Simulation summary

Q: What does r2SCAN0 give for SrY2F8 (C2/m)?
A: The calculated band gap is 10.71 eV.

Q: What does r2SCAN give for Y4N2Po3 (C2/m)?
A: The energy of formation is -1.59 eV/atom.

Q: What does r2SCAN give for Ba2Gd5Sb3Te4 (R-3m)?
A: The energy of formation is -1.62 eV/atom.

Task: estimate the r2SCAN result for pyrite-type SiN2.
Answer: density 4.26 g/cm³, energy above competing phases 375 meV/atom and cohesive energy 5.37 eV/atom